RhCp(CO) adsorbed on Rh(100); r2SCAN+rVV10//rev-vdW-DF2 (remark: the same calculation in rev-vdW-DF2 missed its lab check; a ligand is bound by another atom than usual; an adsorbate's ring lies on the surface, and has nearly left its metal); energy of formation from Rh(s), CH$_{4}$(g), H$_{2}$O(g) and H$_{2}$(g): 5.47 eV